With HSE06 with spin–orbit coupling, we obtain for holes in CsBF4 (Pnma) (remark: The holes are so heavy that they may hop rather than move in bands, which the calculation assumes) a peak relaxation-time-normalized power factor at 300 K of 4.6 ×10¹⁰ W/(m K² s), a peak relaxation-time-normalized power factor at 600 K of 3.9 ×10¹⁰ W/(m K² s) and a peak relaxation-time-normalized power factor at 900 K of 3.2 ×10¹⁰ W/(m K² s).
Calculations on holes in AgMg2GaTe4 (I-42m) with HSE06 with spin–orbit coupling yield a peak relaxation-time-normalized power factor at 300 K of 6.7 ×10¹⁰ W/(m K² s), a peak relaxation-time-normalized power factor at 600 K of 19 ×10¹⁰ W/(m K² s) and a peak relaxation-time-normalized power factor at 900 K of 31 ×10¹⁰ W/(m K² s).